Computed values

Hg3Ga2O6 in R-3c by DFT (PBEsol) → theoretical bandgap energy 1.53 eV
TaMnNi2 in I4/mmm by DFT (r2SCAN) → magnetic moment per atom 0.73 Bohr magnetons per atom
Cd2Zn2SeTe3 in Pmm2 by GW (G₀W₀@HSE06) → theoretical bandgap energy 1.65 eV
C18H12N6NiS4 in P-1, under 3 GPa by r²SCAN+D3(BJ) (remark: without LO-TO splitting) → maximum zone-center phonon frequency (no LO-TO splitting) 3391 cm-1
GeAt2 in P63mc by RS-DDH → theoretical direct gap E_g,dir 1.752 eV
SrN6 in P21/m by DFT (PBEsol) → mean distance d_avg of the 9 nearest atoms from the Sr site 2.748 Å
Ti4Co2AuIn4 in P2/m by DFT (PBEsol) → density of states within about 0.4 eV of the Fermi energy 0.721 states/eV per atom
C2H6Zn in P21/c, under 2 GPa by HSE06+D3(BJ) (remark: doubtful) → directional harmonic mean hole mass ⟨1/m_h*⟩⁻¹ 1.802 m0